Computed values

| Crystal | Symmetry | Case | Method | Mass-weighted displacement ΔQ between the charge states (+2/+1) [amu^½ Å] | Largest displacement of an atom between the charge states (+2/+1) [Å] |
|---|---|---|---|---|---|
| quartz (silicon(IV) oxide) | P3221 | P–vacancy complex (P_Si–V_O), M_tot = 1 μ_B at q = +2, M_tot = 0 μ_B at q = +1, metastable state at q = +1 | HISS | 2.37 | 0.31 |